PBE+D3(BJ) gives a (11-20)-oriented RbLuOS surface (space group R3m, No. 160) (5.5-Å-thick slab) an ionization potential of 4.2 eV.
DFT (PBEsol) gives a (001)-oriented Co2GeSi surface (space group P21, No. 4) (9.1-Å-thick slab) (remark: doubtful: it includes the strain energy of another functional's geometry) a surface formation energy of 2.2 J m-2.
DFT-LDA gives Sn2Si4C5Ge (space group Pm, No. 6) a density of states N(E) averaged over approximately EF ± 0.4 eV of 0.100 states/eV per atom.
DFT-LDA gives a (110)-oriented zincblende InSb surface (space group F-43m, No. 216) (7.0-Å-thick slab) an ionization potential of 4.8 eV. Experiment gives it an ionisation energy of 4.77 eV (single crystal, (110) face, photoelectric threshold).
DFT (PBE) predicts that a (100)-oriented YAgTe2 surface (space group P-421m, No. 113) (17.3-Å-thick slab) (remark: doubtful: it includes the strain energy of another functional's geometry) has a surface formation energy of 0.4 J m-2.
DFT (PBE) gives a neutral vacant tantalum site (Va_Ta) in a sheet of TaS2 (S-rich limit, 36-atom supercell) (remark: doubtful: it includes the strain energy of another functional's geometry) an E_form of 0.4 eV.
PET-OMAD-S (machine-learned potential) predicts that a neutral interstitial carbon atom (C_i) in Ni2CuInSb (space group P3m1, No. 156) (30-atom supercell, elemental reference states) has an E_form of 3.0 eV.
PBE0@PBE gives a (010)-oriented CdZn2Se3 surface (space group Imm2, No. 44) (18.7-Å-thick slab) a calculated minimum direct band gap of 2.693 eV.
DFT (PBEsol) gives the (100) surface of K3Na2Cl5 (space group Immm) (6.2 Å film) an ionization potential of 5.7 eV.
r2SCAN+D3(BJ) predicts that W2Mo2Se3Te5 (space group Pm) has a density of states N(E) averaged over approximately EF ± 0.4 eV of 0.245 states/eV per atom.
DFT (PBEsol) gives the (110) surface of NbPt2Al3 (space group Pmc21) (3.7 Å film) (remark: doubtful: it includes the strain energy of another functional's geometry) a surface formation energy of 1.9 J m-2.
MACE-MPA-0 (machine-learned potential) predicts that a (001)-oriented PtCu4 surface (space group Immm, No. 71) (19.7-Å-thick slab) has a surface formation energy of 1.6 J m-2.
DFT (PBEsol) gives WVC2 (space group Pmm2) a density of states N(E) averaged over approximately EF ± 0.4 eV of 0.667 states/eV per atom.
DFT (PBEsol) predicts that a neutral vacant iodine site (Va_I) in Cs3RbBr2I2 (space group R-3m, No. 166) (calculated in a cell of 32 atoms) has a calculated maximum gap around the Fermi energy of 3.278 eV and a calculated HOMO-LUMO gap of 0.000 eV.
DFT (PBE) predicts that a (010)-oriented AgCuS2 surface (space group P21/c, No. 14) (7.2-Å-thick slab) has a mean NN distance of 2.270 Å, a separation of the film's two opposite outermost atomic planes of 4.940 Å and a smallest interatomic separation of 2.117 Å.
DFT (PBE) predicts that a (010)-oriented MnCoP surface (space group Pnma, No. 62) (6.8-Å-thick slab) has a net magnetic moment μ of 1.0 μB/atom.
DFT (r2SCAN) predicts that C substituting for N in TaMoN (space group P4/nmm) (1 in 8) has a density of states N(E) averaged over approximately EF ± 0.4 eV of 0.256 states/eV per atom.
DFT (PBE) predicts that the (111) surface of L12 ZrIr3 (space group Pm-3m) (13.8 Å film) has a surface formation energy of 2.4 J m-2.
DFT-LDA predicts that a neutral interstitial hydrogen atom (H_i) in Pb2ClI3 (space group P3m1, No. 156) (36-atom supercell, elemental reference states) (remark: doubtful: it includes the strain energy of another functional's geometry) has an E_form of 1.9 eV.
DFT (PBE) gives Ga substituting for Al (next to 3 Al and 3 Mg) in BaMg2Al2 (space group Cm) (1 in 12) a unit cell dimension a of 13.62 Å, a unit-cell parameter b of 4.472 Å, a c of 10.28 Å, an avg. dopant–NN distance (6 neighbors) of 2.816 Å and a volume change per atom of -0.342 %.
DFT (PBEsol) gives a (0001)-oriented HfNi3 surface (space group R-3m, No. 166) (19.0-Å-thick slab) an E_vac − EF of 4.6 eV.
PBE+D3(BJ) predicts that Bi substituting for S in In4TeSe2S (space group P3m1) (1 in 4) (remark: doubtful: the moment doesn't fit the electron count, so bands are partly filled on this k-mesh) has a net μ_spin per cell of 0.555 Bohr magnetons and a largest single-site spin moment (m_max) of 0.049 Bohr magnetons.
DFT-LDA predicts that a (0001)-oriented β-Si3N4 surface (7.3-Å-thick slab) has an ionization potential of 6.0 eV.
PET-MAD-S 1.6 (machine-learned potential) predicts that InGaAlP3 (space group Imm2) has an enthalpy of formation of -0.5 eV/atom.